First-principles data

DD-PBE0 on HSE06 geometries gives gold on the aluminum site in aluminum nitride (charge -1, spin 1/2, about C3v symmetry, nucleus: Au with 4 N at 2.15 to 2.20 Å, part of the defect and with the most spin) (remark: transition-metal guests' couplings missed their lab check; the orbital term is left out, and may be large) an isotropic part of the ¹⁹⁷Au hyperfine tensor of -108 MHz and a b(¹⁹⁷Au) (A∥ = A_iso + 2b) of 25.7 MHz.